When indium-doped wurtzite Ga₀.₇₅Sc₀.₂₅N (4.17% of cation sites) (cell relaxed to zero stress, single Ga₃₄Sc₁₂In₂N₄₈ SQS, all units switched together via the layered hexagonal phase) is calculated with r2SCAN meta-GGA (remark: not checked against measurements), the switching barrier Eb is 276.7 meV per formula unit, the end-point energy difference of the switching path (final minus initial) at fixed dopant arrangement is 3.7 meV per formula unit and the half the switched polarization along c is 120.2 μC cm⁻². We ran RPBE ΔSCF on r²SCAN+rVV10 geometries on a surface Mo atom (bonded to O and 10 Mo, and to C of the adsorbate; 1.0 Å below the adsorbate-free surface's top heavy atom) beside intact adsorbed W(CO)6 on Mo(110) surface with a 1/2 ML (2×1) oxygen overlayer in threefold sites (surface coverage 0.89 nm⁻²) (remark: its lab check passed, but had no case like this; at best metastable, as a reacted form is lower) and found that its BE(Mo 3d5/2) relative to the Fermi edge with single-line experimental calibration is 227.96 eV and its Mo 3d5/2 BE shift from the substrate signal is 0.06 eV. When an O atom (neighbours Zn at 1.90 Å (which has 3 O), In at 2.05 Å (5 O), In at 2.23 Å (6 O); 2.97 Å from the defect) at an O vacancy (charge +1; the missing O was bonded to 1 Ga and 3 Zn; nearest metals Zn at 1.8 Å, Zn at 1.9 Å, Zn at 2.6 Å, Ga at 3.0 Å and In at 3.4 Å) in amorphous InGaZnO4 is calculated with r2SCAN meta-GGA (remark: a learned potential made the glass; this form is never the stable one in HSE06), the site-projected s spin magnetisation (PAW sphere) is 0.006 electrons and the spin-up minus spin-down p occupancy of the atom's PAW sphere is 0.083 electrons. We ran rev-vdW-DF2 on C₂H₂(ads) on Si-terminated MoSi₂(112), tetragonal phase (remark: this method missed its lab check) and found that its adsorption energy (negative values indicate binding) is -2.32 eV and its E_f (vs. CH₄(g), H₂(g)) is 2.18 eV. When F-43m 3C-SiC with N impurities filling 3.7% of the C sites (N_N = 1.8×10²¹ cm⁻³) (regularly spaced neutral dopants, constrained to the pristine r2SCAN cell, no SO coupling) is calculated with LAK on r²SCAN geometries (remark: not checked against measurements), the electron–dopant scattering potential (rms matrix element × cell volume) for states 0.96 Å⁻¹ apart and 0.89 eV from the band edge is 31 eV Å³. We ran one-shot HSE06 on r²SCAN+rVV10 orbitals and geometries on a t-HfO₂ (110) slab in vacuum (P42/nmc, 6 cation layers) (clean surfaces, relaxed under symmetry constraints at biaxial strain ε = +3%, indices of the 3.6 × 3.6 × 5.2 Å bulk cell) (remark: not checked against measurements) and found that its ΔE_bulk of the parent crystal at the same strain vs. the strain-free m-phase (P21/c) is 224.0 meV per cation. When one Sr atom on free-standing graphene with a single C vacancy whose 3 rim atoms are replaced by N (at the transition state for passing through) is calculated with r²SCAN+rVV10, the energy penalty for distorting the sheet is 6.98 eV. We ran DFT (PBEsol) on the band of the Si-H stretch of SiH2 bonded to two Si (4 modes per cell) at the reacting site before the step H* + H* → H2(g) (with both atoms from the first of two neighbouring top atoms that aren't dimerised (SiH-H and SiH-H); each site atom also has an outer H) on H-passivated Si(001)-2×1 (lateral cell size 2.4 nm²) and found that its average length of the stretching bonds is 1.505 Å. We ran CCSD(T)//ωB97X-D3(BJ) on gaseous SnO(OH)2 (name: dihydroxooxotin) (remark: not checked against measurements) and found that its vertical ionisation energy (VIE) is 10.27 eV, its IP_ad is 9.83 eV, its vertical electron affinity (VEA) is 0.97 eV, its adiabatic electron affinity Eea is 2.09 eV and its E(neutral) − E(anion) at the anion's equilibrium geometry is 3.31 eV. We ran ωB97M-V/SMD//B3LYP-D4 with no outer waters on aqueous [Si(C6H4O2)(OH)3]⁻ (trigonal bipyramidal, singlet, ligand bound by 2 phenolic O; ligand, in any protonation state: catecholate) and found that its Si charge in Knizia's intrinsic atomic orbital scheme is 1.86 e, its intrinsic atomic orbital charge on the catecholate ligand is -1.23 e, its mean IAO partial charge on the OH ligands is -0.55 e and its most positive IAO partial charge among the hydrogen atoms is 0.401 e. When N on C's site next to interstitial H in 4H-SiC (space group P63mc) (4H polytype, charge 0, Cs symmetry, local vibrational mode: the highest of 4) is calculated with PBEsol at r²SCAN's lattice, the ω_harm is 1676 cm-1. We ran ωB97M-V//ωB97X-D3(BJ) on the gas-phase dissociation ZnMe(OiPr)⁻ → ZnMe + OiPr⁻ (remark: not checked against measurements; the ion is at best metastable) and found that its 0 K dissociation energy is 1.87 eV.